## gas-phase dissociative ionization e⁻ + Te(NMe2) → Te + NMe2⁺ + 2 e⁻
CCSD(T)//ωB97X-D3(BJ) results
remark: not checked against measurements; a ground state's spin is unsure; the ion is taken intact, though it has a lower isomer
thermodynamic threshold (T = 0 K): 10.79 eV

## gas-phase dissociative ionization e⁻ + AlH(OiPr) → AlH + OiPr⁺ (rearranged) + 2 e⁻
B2GP-PLYP-D3(BJ)//ωB97X-D3(BJ) results
remark: not checked against measurements
thermodynamic threshold (T = 0 K): 9.18 eV

## the gas-phase dissociative ionization e⁻ + CuF(NH2) → Cu(NH2)⁺ + F + 2 e⁻
PBE0-D3(BJ)//ωB97X-D3(BJ) results
remark: not checked against measurements; the double hybrid and the other functionals disagree
thermodynamic threshold (T = 0 K): 12.13 eV

## gas-phase dissociative ionization e⁻ + Ru(chd)(CO) → Ru(CO) + chd⁺ + 2 e⁻, chd: 1,3-cyclohexadiene
PBE0-D3(BJ)//ωB97X-D3(BJ) results
remark: not checked against measurements
thermodynamic threshold (T = 0 K): 10.40 eV

## gas-phase dissociative ionization e⁻ + CuCp(PF3) → Cu(PF3)⁺ + Cp + 2 e⁻
B2GP-PLYP-D3(BJ)//ωB97X-D3(BJ) results
remark: not checked against measurements
thermodynamic threshold (T = 0 K): 10.55 eV

## dissociative ionization of gaseous CdI by electron impact to give Cd + I⁺ + 2 e⁻
ωB97M-V//ωB97X-D3(BJ) results
remark: not checked against measurements
thermodynamic threshold (T = 0 K): 11.32 eV

## electron-impact cracking of Fe(O2CH)2 gas to Fe(O2CH)⁺ + O2CH + 2e⁻
PBE0-D3(BJ)//ωB97X-D3(BJ) results
remark: not checked against measurements
thermodynamic threshold (T = 0 K): 12.19 eV

## the gas-phase dissociative ionization e⁻ + GaCl2(OH2) → GaCl2 + H2O⁺ + 2 e⁻
r²SCAN-D4//ωB97X-D3(BJ) results
remark: not checked against measurements
thermodynamic threshold (T = 0 K): 12.99 eV